Calculated properties

v2-sregTM gives tetragonal CsRb₂TaSe₄ (I4̄2m) a computed band gap of 2.22 eV. r2SCAN meta-GGA gives CsMgAuS2 (Cmme) a static permittivity of 9.2. HSE06 hybrid DFT gives LaPtSi (I41md) a lowest optical phonon at the zone centre (negative if imaginary) of 65.21 cm⁻¹. GGA-PBEsol predicts that orthorhombic WNb₂Mo₃ (Cmmm) has a density of states within about 0.2 eV of the Fermi level of 0.525 states/eV per atom, a shear modulus (Hill average) of 105.9 GPa, a Young's modulus (Hill average) of 278.7 GPa, a Drude plasma energy (mean over directions) of 7.372 eV, a resistivity times mean free path, ρλ (mean over directions) of 7.643 10⁻¹⁶ Ω m² and a Poisson's ratio (Hill average) of 0.316. HSE06 hybrid DFT predicts that orthorhombic TaPt (Cmcm) (-3% biaxial strain parallel to (010)) has a volume of 16.0 Å³/atom. EAM (force field) gives tetragonal MoPt₂Au (P4/mmm) (remark: without LO-TO splitting) a top optical phonon of 179 cm-1. HSE06 hybrid DFT predicts that hexagonal Ta₄Mo₃ (P6/mmm) (at the lattice parameters of Ta₄Cr₃) has a lowest optical phonon at the zone centre (negative if imaginary) of 90.25 cm⁻¹. GGA-PBEsol gives monoclinic Ta₅W₃N₈ (C2/m) a volume of 10.3 Å³/atom. GGA-PBEsol gives Al2WO6 (P-31m) (-2.4% biaxial strain in the (0001) plane) (remark: without LO-TO splitting) a top optical phonon of 890 cm-1. GGA-PBEsol gives orthorhombic Ba₂MgP₂ (Cmc2₁) (remark: doubtful) a static permittivity of 17.4. GGA-PBEsol predicts that orthorhombic Mg₂LaZn₂ (Fmmm) has a volume of 22.3 Å³/atom. PET-OMAD-S (machine-learned potential) gives tetragonal RhCu₄Al₅ (P4/m) (remark: doubtful: it relaxed to a cell whose proportions differ from the given one's by over 8%) an energy of formation of -0.38 eV/atom. SOGGA predicts that lithium niobite (LiNbO₂) (+1% biaxial strain parallel to (101̄0)) has a lowest optical phonon at the zone centre (negative if imaginary) of 66.44 cm⁻¹, a mean electronic relative permittivity of 8.514 and a long-wavelength refractive index (mean over directions) of 2.918. HSE06 hybrid DFT gives cubic HfAuCu₄ (F4̄3m) (at 8 GPa) a computed band gap of 0.00 eV. HSE06+BSE gives monoclinic SrGa₄O₇ (C2/c) a refractive index at 589 nm with excitons of 1.875. r2SCAN+D3(BJ) predicts that MoVS2Se2 (P3m1) has a volume of 18.9 Å³/atom.